First-principles data

| crystal | case | functional | remark | Arrhenius activation energy of the reaction from the adsorbed state at 250 °C [eV] | lg(k/s⁻¹) for the reaction starting from the adsorbed state, 250 °C | log10 of the gross forward rate per site in s⁻¹ at 250 °C, not corrected for the reverse reaction |
|---|---|---|---|---|---|---|
| amorphous HfO2 surface with an OH density of 6.7 nm⁻² | reaction [C5H7O2]* + HfCpCl3 → Cl* + [C5H7O2]Hf(C5H5)Cl2* (HfCpCl3 = trichloro(cyclopentadienyl)hafnium) at a full inhibitor layer of acetylacetone (enol) (bound by Hacac + OH* → C5H7O2* + H2O; 3.3 per nm²), 1.19 nm² supercell, gas pressure 10 Pa | transition-state theory on optB88-vdW//r2SCAN+rVV10 | not checked against measurements; from a constrained structure, not a true saddle; one patch of a glass that a learned potential made; the true top may be higher; with estimated vibrations | 1.35 | -1.1 | -8.3 |